{"compound": "SrMg2InSn", "space_group": "I4mm", "system": "(100)-oriented surface, film 4.7 angstroms in thickness", "method": "AM05", "computed electronic band gap [eV]": 0.00}